Calculated properties

* Ge2Lu2O7 (#12), N_O center (site 3 of 3), substituted fraction x = 1/21: WC (remark: doubtful: it includes the strain energy of another functional's geometry) ΔE_sub 4.52 eV
* As2Li3Y(11-20) surface (#164), 12.6 Å thick film: vdW-DF3-opt2 VBM depth below vacuum 4.06 eV
* Pt5Rh, (100) surface slab, t ≈ 10 Å, outermost Pt atoms replaced with Ni: DFT-PBEsol average nearest-neighbour interatomic distance 2.562 Å, z_max − z_min of the atomic positions 7.458 Å, first-neighbor distance from a substitutional site to the film's host atoms 2.489 Å
* Ag2CuPSe4 (#82), As_P center, substituted fraction x = 1/5: DFT-r2SCAN calculated width of the largest electronic gap close to EF 0.422 eV, calculated energy of the lowest unoccupied state relative to the highest occupied state 0.422 eV
* CoMoNi2(100) surface (#139), 5.2 Å thick film: DFT-r2SCAN D(E) averaged from about 0.2 eV below to about 0.2 eV above EF 0.894 states/eV per atom, spin polarisation in the vicinity of the Fermi level -5.11 %, maximum site-projected spin moment 1.996 Bohr magnetons
* Al4BaO8Sr (#44), V_O⁰ center (site 2 of 3), relative to the pure elements, supercell of 28 atoms: TM (remark: doubtful: it includes the strain energy of another functional's geometry) formation enthalpy 6.04 eV
* MgNi2Sc3 (#123): SevenNet-l3i5 (machine-learned potential) elastic constant C44 24.75 GPa, ν (Hill average) 0.359, longitudinal wave velocity of the polycrystalline aggregate 4.853 km/s, transverse acoustic velocity vT in polycrystalline form 2.277 km/s, Debye temperature ΘD from the average sound velocity 287.9 K
* Heusler Co2MnSn, Zn_Co center, substituted fraction x = 1/16: DFT-PBEsol ΔE_sub 0.97 eV
* RuSc4Zn(101) surface (#123), 12.4 Å thick film: r2SCAN+D3(BJ) surface formation energy 1.88 J/m²
* HfV2WN2 (P4mm): DFT-PBEsol heat of formation -0.87 eV/atom
* MgPb2S3 (Immm), (100) surface, 7.9 Å film: MS1 electron affinity (EA) 2.82 eV
* monoclinic wolframite-type CuO4W: AM05 (remark: not the ground state) D(E) averaged from about 0.4 eV below to about 0.4 eV above EF 0.445 states/eV per atom
* ordered Sn0.5Ge0.5Te (#26), ultrathin sheet, 3 ML: DFT-r2SCAN (remark: doubtful) electron affinity (EA) 3.40 eV
* C2N2NiSSe (#8): r2SCAN+rVV10 mean nearest-neighbor distance dNN(S) 1.640 Å, mean nearest-neighbor distance dNN(Se) 1.793 Å
* ScBi2InO6 (R3), Cd substituting for Bi (site 2 of 2), 1 in 8: DFT-HSE06 ΔE_sub 2.00 eV
* Ag2MgS2SiTe2 (#5): r2SCAN+D4 (remark: doubtful: it includes the strain energy of another functional's geometry) mixing energy relative to MgAg2SiTe4 and MgAg2SiS4 in the I-42m structure 19.08 meV/atom